Simulation summary

We ran DFT-HSE06 on C_As in As2Se3 (arsenic(III) selenide) (C2/m, #12) (on the 4i site with 3 Se neighbours at a mean 2.47 Å) and found that its r_min(C–Se), charge state q = +1 is 1.85 Å, its off-center displacement of C (charge state +1) is 0.87 Å, its r_min(C–Se), charge state q = -1 is 1.83 Å and its off-center displacement of C (charge state -1) is 1.28 Å.